Calculated properties

crystal  case  theory  remark  enthalpy of reaction at 298 K [kJ mol⁻¹]
the gas-phase protolysis Ir(acac)(CO)2 + CH3OH → Ir(CH3O)(CO)2 + Hacac  Hacac: acetylacetone (enol), acac: acetylacetonate  PBE0-D3(BJ)//ωB97X-D3(BJ)  the same calculation in ωB97M-V missed its lab check on transition metals' reaction enthalpies  136.5
gas-phase protolysis CuCl + (CH3)3CNH2 → Cu((CH3)3CNH) + HCl  -  r²SCAN-D4//ωB97X-D3(BJ)  the same calculation in ωB97M-V missed its lab check on transition metals' reaction enthalpies  118.9